Simulation summary

Crystal & Case & Functional & Remark & Mo-O bond length (min) [Å] & Length of the longest molybdenum–oxygen bond [Å] & Shortest Mo–Mo bond [Å] & Mo-Mo bond length (max) [Å] & Mo–Co(ads) bond length [Å] \\
\hline
Mo(110), with half a layer of O in threefold hollows (2×1) & surface Mo atom (bonded to 2 O and 10 Mo, and to Co of the adsorbate; 1.0 Å below the adsorbate-free surface's top heavy atom) beside reacted dicobalt hexacarbonyl tert-butylacetylene (rearranged), coverage 0.55 per nm² & r2SCAN+rVV10 & other products may be lower & 2.06 & 2.09 & 2.59 & 3.21 & 2.98 \\